Calculated properties

Q: What does rev-vdW-DF2//r2SCAN+rVV10 give for the reaction O-H* + Si2Cl6 → O-SiCl3* + SiHCl3 (first ligand exchange; SiCl3 = trichlorosilyl) on a-SiO₂ at a surface coverage of 4.1 OH/nm² (lateral cell size 1.45 nm²) (remark: not checked against measurements; one patch of a glass that a learned potential made)?
A: The adsorption energy before reaction (negative if bound) is -0.68 eV, the reaction energy (from the separated reactants to the separated products) is -1.24 eV, the reaction energy (from the separated reactants to the separated products, at the best site found) is -1.38 eV, the reaction energy (from the separated reactants to the adsorbed products, before desorption) is -1.86 eV and the desorption energy of the gaseous product is 0.63 eV.

Q: What does HSE06 give for lithium replacing zinc neighboring copper replacing zinc in wurtzite zinc monoxide [No. 186] (charge -1, spin 1/2, about Cs symmetry, nucleus: O with 1 Cu at 1.86 Å, 2 Zn at 1.94 Å and 1 Li at 2.03 Å, 1.86 Å from the atom with the most spin)?
A: The isotropic ¹⁷O hyperfine coupling a is -33.4 MHz, the axial ¹⁷O hyperfine coupling b (A∥ = a + 2b) is -19.8 MHz, the quadrupole coupling eQVzz/h of ¹⁷O is 3.46 MHz, the field-gradient asymmetry η is 0.69, the net spin on the atom (in its Voronoi cell) is 0.114 electrons and the net s spin on the atom (in its PAW sphere) is 0.005 electrons.

Task: estimate the rev-vdW-DF2 + harmonic transition-state theory result for diffusion of N toward the bulk at the stepped Ru(10-15) surface (N at 1.0 at./nm², from its strongest binding site on the surface to its strongest within 2.15 Å below it) (remark: this method missed its lab check).
Answer: log10 of the rate constant in s⁻¹ (200 °C) -5.0, log10 of the rate constant in s⁻¹ (300 °C) -1.8 and log10 of the rate constant in s⁻¹ (400 °C) 0.4

Q: What does harmonic transition-state theory on r2SCAN+rVV10//rev-vdW-DF2 give for the reaction Ni(tmeda)Cl2* → Ni(CH3N(CH3)CH2CHN(CH3)CH3)Cl2* + H* on Al/Ni-terminated NiAl(110) precovered with 21.9 Ni per nm² (1.64 nm² cell, tmeda: tetramethylethylenediamine) (remark: the same calculation in rev-vdW-DF2 missed its lab check on clean surfaces' barriers; may include the slab's own magnetism; the program warned about an electronic state; an adsorbed state may be short-lived; the barrier may be too low, as DFT didn't follow the whole path; may be too fast, as any rise to the separated fragments isn't counted; may be bound too weakly, as this method favours another spin)?
A: The log10 of the forward rate constant in s⁻¹ (200 °C) is 2.1, the log10 of the forward rate constant in s⁻¹ (300 °C) is 4.0 and the log10 of the forward rate constant in s⁻¹ (400 °C) is 5.3.

Task: estimate the PBEsol result for the band of the Si-H stretch of SiH bonded to three Si (3 modes per cell) at the reacting site after the step Si-H* + Hf(OMe)4 → Si-Hf(OMe)3* + MeOH on H-terminated Si(100)-(2×1) (one H per dimer atom) (A_cell = 1.2 nm²) (remark: not checked against measurements; the product may have lower forms).
Answer: infrared intensity (per cell, field normal to the surface) 42 km/mol

Task: estimate the r2SCAN+rVV10 result for the band of the scissor of CH2 bonded to C and Rh (mixed with the antisymmetric deformation of CH3 bonded to C; one mode per cell) at the reacting site after the step ZnEt2 → ZnEt* + Et* on uncovered (111) face of rhodium (A_cell = 1.0 nm²) (remark: such values missed their lab check in r2SCAN+rVV10; the product may have lower forms).
Answer: harmonic wavenumber 1421 cm-1 and harmonic wavenumber with D in place of H 1043 cm-1

Q: What does TASK give for interstitial O near the a-SiO₂/a-InGaZnO₄ interface (4.7 Å inside amorphous InGaZnO₄ from interface 1, 1×Ga + 1×In + 1×O bonding in charge state +2, 2×Ga + 2×In in charge state -2) (remark: one site in one model; includes a wider rearrangement of the stack; the defect moves or rebonds away from this site; not converged with the cell's size; its depth differs with its charge; the same calculation in HSE06 missed its lab check)?
A: The effective correlation energy U (charge 0) is 1.43 eV.

Q: What does r2SCAN on HSE06 geometries give for zirconium replacing hafnium neighboring tantalum replacing hafnium in m-hafnium(IV) oxide (charge 0, spin 1/2, about C1 symmetry, nucleus: O with 1 Ta at 2.15 Å, 1 Zr at 2.18 Å and 2 Hf at 2.21 to 2.27 Å, 2.15 Å from the atom with the most spin) (remark: in a test radical the isotropic part was over 25% off the all-electron value)?
A: The isotropic ¹⁷O hyperfine coupling a is -2.62 MHz and the axial ¹⁷O hyperfine coupling b (A∥ = a + 2b) is -4.49 MHz.

Task: estimate the r2SCAN result for an O atom (bonded to 3 In and 1 Zn; 2.78 Å from the defect) at an O vacancy (charge +2; the missing O was bonded to 2 In and 2 Zn; nearest metals Zn at 2.1 Å, In at 2.4 Å, Zn at 2.5 Å, In at 2.7 Å and In at 3.2 Å) in amorphous In-Zn oxide (In:Zn = 2:1) (remark: such values missed their lab check; a learned potential made the glass; the sign means little, as η is near 1).
Answer: quadrupole coupling C_Q of ¹⁷O 2.16 MHz and field-gradient asymmetry η 0.94

Q: What does HSE06 (partly with r2SCAN force constants) + T-matrix and Boltzmann transport give for the O vacancy in argutite (germanium(IV) oxide) (1 × 10²⁰ neutral defects per cubic centimeter) (remark: the same calculation in r2SCAN missed its lab check; a lower structure may have been missed; this charge state may not be the stable one)?
A: The mean phonon-defect scattering rate (1.5 THz) is 1.3 ns⁻¹, the mean phonon-defect scattering rate (2 THz) is 5.7 ns⁻¹, the mean phonon-defect scattering rate (3 THz) is 150 ns⁻¹, the mean phonon-defect scattering rate (4 THz) is 88 ns⁻¹, the mean phonon-defect scattering rate (6 THz) is 62 ns⁻¹ and the mean phonon-defect scattering rate (8 THz) is 58 ns⁻¹.

Task: estimate the ωB97M-V//r2SCAN+rVV10 result for the reaction TiCl4 → TiCl3* + Cl* (dissociative adsorption) on bare monoclinic WO3(001) (1.08 nm² cell) (remark: not checked against measurements).
Answer: adsorption energy before reaction (negative if bound) -1.05 eV, reaction energy (from the separated reactants to the product) -0.72 eV and reaction energy (from the separated reactants to the product, at the best site found) -0.91 eV

Q: What does r2SCAN give for niobium replacing aluminum in ordered Ga₀.₁₂₅Al₀.₈₇₅N [No. 8] (ordered-alloy cell, site 4b, N coordination number 4, mean interatomic distance to these N atoms 1.89 Å)?
A: The Bader charge of the Nb atom (defect charge +2) is 2.42 e, the Bader charge of the Nb atom (defect charge +1) is 2.10 e, the Bader charge of the Nb atom (defect charge 0) is 1.73 e and the Bader charge of the Nb atom (defect charge -1) is 1.39 e.